First-principles data

formula	symmetry	functional	remark	energy of mixing from Sc2Te3 and Al2Te3 in the R-3 structure [meV/atom]
rhombohedral ScAl₃Te₆	#146	HSE06	doubtful: it includes the strain energy of another functional's geometry	30.60